* ZrSnS3Te [P1], 3 + 3 superlattice: DFT-r2SCAN mean distance from Zr to its 4 nearest neighbours 2.503 Å